Simulation summary

Lu3GaC2F4 (Cm) by optB88-vdW => electron effective mass 1.08 m_e
Ga7NP3As3 (R3m) by HISS => electron effective mass 0.12 m_e
ZrSn3S7Se (R3m) by DFT (PBEsol) => electron effective mass 0.43 m_e
ScInN2 (P4/nmm) by DFT (PBEsol) => electron effective mass 0.29 m_e
NaSnAs (P63mc) by TM (remark: doubtful: the gap is so narrow that the bands may be inverted) => electron effective mass 0.26 m_e
Mg2Zn3Se4Te (R3m) by DFT-LDA => electron effective mass 0.10 m_e
LuInSe2 (Cm) by HSE06 hybrid DFT (remark: doubtful) => electron effective mass 0.41 m_e
HgZn4S4Te (R3m) by r2SCAN meta-GGA => electron effective mass 0.14 m_e
LaGaO2S (P4mm) by r2SCAN+rVV10 => electron effective mass 0.24 m_e
LaScO2Te (I4mm) by r2SCAN meta-GGA => electron effective mass 1.48 m_e
KAgGeCl6 (F-43m) by r2SCAN+rVV10 => electron effective mass 0.50 m_e
MgPb2SnS4 (C2/m) by r2SCAN meta-GGA => electron effective mass 0.27 m_e
LiTiRuSb (F-43m) by r2SCAN meta-GGA => electron effective mass 0.85 m_e
Ca4Sc2Ga4O13 (I-42m) by AM05 => electron effective mass 0.48 m_e
Sr2La2O2Te3 (C2/m) by HISS => electron effective mass 0.48 m_e
Bi4O2S2TeSe (Cm) by r2SCAN+D3(BJ) => electron effective mass 0.28 m_e
ZrTe2S6 (C2/m) by rVV10 => electron effective mass 0.42 m_e
Cu2TeCl6 (R-3) by rVV10 => electron effective mass 0.74 m_e
B3PAsSb (Cm) by DFT (PBEsol) => electron effective mass 0.29 m_e
BeZn4STe4 (I-4) by r2SCAN+D3(BJ) => electron effective mass 0.15 m_e
FrAu2CuTe2 (C2/m) by TASK => electron effective mass 0.30 m_e
In3GaAl2Sb6 (Pmm2) by mBEEF => electron effective mass 0.03 m_e
CaGaH5 (F-43m) by PBEsol+D3 => electron effective mass 0.35 m_e
SnHf2SiO8 (P2/m) by DFT (PBEsol) => electron effective mass 0.44 m_e